silicon (Si) [Fd-3m], ordered As-for-Si substitution (1 per 32 Si sites), electrically neutral I-43m cell of Si31As, tensile test along [111], fully relaxed apart from the imposed strain by DFT-r2SCAN (remark: run without spin, though a magnetic state lies lower at the highest stress) -> relative change in volume ΔV/V_0 under 1% tensile strain 0.5 %, relative change in volume ΔV/V_0 under 2.5% tensile strain 1.4 %, relative change in volume ΔV/V_0 under 5% tensile strain 3.1 %, relative change in volume ΔV/V_0 under 7.5% tensile strain 4.9 %, relative change in volume ΔV/V_0 under 10% tensile strain 6.9 %, relative change in volume ΔV/V_0 under 12.5% tensile strain 9.0 %
amorphous oxide of In and Ga in the atomic ratio 3:1, In atom (bonded to 5 O; 3.26 Å from the defect) at an O vacancy holding two H (charge 0; as two H on metals; the missing O was bonded to 3 In; nearest metals In at 1.9 Å, In at 2.1 Å, In at 2.1 Å, In at 3.7 Å and In at 3.7 Å) by DFT-r2SCAN (remark: not checked against measurements; a learned potential made the glass; with the core hole its sign may differ) -> ΔE_B(In 1s, initial state) with respect to the pristine-film In average 0.15 eV, In 1s binding energy shift in the initial-state approximation, relative to the same atom without the defect 0.12 eV
gaseous AlH2(iBu), name: dihydrido(isobutyl)aluminium by ωB97M-V//ωB97X-D3(BJ) (remark: not checked against measurements) -> electron affinity (adiabatic) 0.12 eV, anion vertical detachment energy 0.78 eV
the aqueous cleavage of the Ge-Sn bond of GeH2(OH)-SnH3 (a cluster model of GeSn) by water, 3 further explicit waters, in pure water, direct path with no adduct by r2SCAN-D4/SMD//B3LYP-D4 (remark: this method missed its lab check) -> Gibbs free energy of the reactant complex relative to the separated reactants at 25 °C 12.6 kJ mol⁻¹, ΔG(TS1) vs. separated reactants (Ge-O forms, Ge-Sn breaks, 25 °C) 108.8 kJ mol⁻¹, free energy at 25 °C of the bond-cleaved intermediate with a new group on the centre, relative to the isolated reactants 96.3 kJ mol⁻¹, ΔG‡(TS2, H transfer) measured from the separated reactants at 25 °C 99.7 kJ mol⁻¹, free energy of the product complex with respect to the isolated reactants at 25 °C 26.1 kJ mol⁻¹
V_O–2H complex near the interface of a-Al2O3 on a-InGaZn4O7, distance from interface 2 into the amorphous InGaZn4O7: 0.2 Å by TASK (remark: one site in one model; the passivant doesn't stay bonded at the defect; includes a wider rearrangement of the stack; the same calculation in HSE06 missed its lab check) -> ε(+4/+2) − E_VBM, a-InGaZn4O7 1.17 eV
amorphous HfAl2O5, reaction Al-O + NH3 → Al-NH2 + H-O of one molecule with one Al-O bond, at one 1.83 Å bond picked for a low transition state and for a low product, with the attacked Al bonded to 4 O, and the leaving O to 2 Al and 1 Hf at angles of 109° and 132° to the bond, before the molecule comes by r2SCAN+rVV10 (remark: a learned potential made the glass) -> q_Bader(attacked Al) 2.50 e, q_Bader(leaving O) -1.57 e
the first intermediate in the aqueous cleavage of the Si-N bond of Si(NH2)3-NHBH2 (a cluster model of SiBN) by acid hydrolysis with H3O⁺, 3 further explicit waters, etchant at 1 mol/L, associative path; at this point: adduct by B3LYP-D4/C-PCM -> Si(central)–N(leaving) bond length 1.766 angstrom, Si–O bond distance (new bond) 1.895 angstrom, entering group–reaction centre–leaving group bond angle 88 degrees
Mo(HN(CH3)2)(N(CH3)2)3(NH) adsorbed on Mo/N-terminated β-Mo2N(001) by r2SCAN+rVV10//rev-vdW-DF2 (remark: the same calculation in rev-vdW-DF2 missed its lab check) -> formation energy w.r.t. Mo(s) + CH4(g) + NH3(g) + H2(g) 4.05 eV
formation of [Fe(SO3)(H2O)5]⁺ and H2O from [Fe(H2O)6]³⁺ and SO3²⁻ in aqueous solution, ligand, in any protonation state: sulfite by ωB97M-V/C-PCM//B3LYP-D4 with no outer waters (remark: the same calculation in ωB97M-V/SMD missed its lab check) -> log₁₀ K_bind (25 °C) 42.3
non-crystalline InGaZnO4 formed by cooling at 270 kelvin per picosecond, In atom (bonded to 5 O; 3.11 Å from the defect) at interstitial H (charge +1; as a hydroxyl; nearest metals Zn at 2.5 Å, In at 2.8 Å, In at 2.8 Å, Ga at 3.0 Å and In at 3.1 Å) by DFT-r2SCAN (remark: such values missed their lab check, which had only other elements; a learned potential made the glass) -> ¹¹⁵In quadrupole coupling C_Q (eQV_zz/h) 173 MHz, η_Q 0.65
OH-terminated amorphous Al2O3 (7.2 OH nm⁻²), reaction O-[C3H9Si]* + AlMe2(OiPr) → O-AlMe(OiPr)* + [C3H9Si]Me (AlMe2(OiPr) = isopropoxodimethylaluminium) at a full inhibitor layer of (dimethylamino)trimethylsilane (bound by SiMe3(NMe2) + H* → SiC3H9* + C2H7N; 2.7 per nm²), at a gas pressure of 10 Pa, in a 1.11 nm² simulation cell by transition-state theory on ωB97M-V//r2SCAN+rVV10 (remark: not checked against measurements; one patch of a glass that a learned potential made; the slab has a lower form; with estimated vibrations) -> log10(k/s⁻¹) from the adsorbed state at 250 °C -1.9
bare Cu(111), reaction SiMe3(NEt2) → SiMe3* + NEt2* (SiMe3(NEt2) = (diethylamino)trimethylsilane), 0.88 nm² cell by optB88-vdW//r2SCAN+rVV10 (remark: not checked against measurements) -> ΔE, separated reactants → adsorbed products, annealed surface -0.30 eV
I–Re pair (neutral atoms, isolated), lowest-energy electronic solution found, vs. two non-interacting atoms by scalar-relativistic LDA (remark: not checked against measurements; lacks spin-orbit coupling, which matters here) -> interatomic potential at 1.2 Å 131.0 eV, interatomic potential at 1.3 Å 86.20 eV, interatomic potential at 1.4 Å 55.70 eV, interatomic potential at 1.5 Å 35.62 eV, interatomic potential at 1.6 Å 22.48 eV, interatomic potential at 1.8 Å 7.046 eV
the gas-phase dissociative ionization e⁻ + MoCl4(NH2) → MoCl4⁺ + NH2 + 2 e⁻ by B2GP-PLYP-D3(BJ)//ωB97X-D3(BJ) (remark: not checked against measurements) -> minimum energy thermochemically required for the reaction at 0 K 10.90 eV
Al(CH3)2Cl2* + Ir(CO)3* → Ir(CH3)(CO)3* + Al(CH3)Cl2* step on the (110) surface of IrAl with mixed Al/Ir termination by harmonic transition-state theory on optB88-vdW//rev-vdW-DF2 (remark: the same calculation in rev-vdW-DF2 missed its lab check on barriers; further bonds break past the saddle) -> log10 of the forward rate constant in site⁻¹ s⁻¹ at 200 °C and unit coverages 2.0, log10 of the forward rate constant in site⁻¹ s⁻¹ at 300 °C and unit coverages 4.1, log10 of the forward rate constant in site⁻¹ s⁻¹ at 400 °C and unit coverages 5.5, log10 of the reverse rate constant in s⁻¹ at 300 °C, per site at unit coverages -3.1
3C-silicon carbide, Mn at the C position by r2SCAN with HSE06 band edges (remark: less sure for a partly filled d or f shell; this method missed its lab check) -> transition level ε(+/2+) measured from the VBM 1.42 eV, transition level ε(+/2+) measured down from the CBM 0.81 eV, transition level ε(0/+) measured from the VBM 2.06 eV, transition level ε(0/+) measured down from the CBM 0.16 eV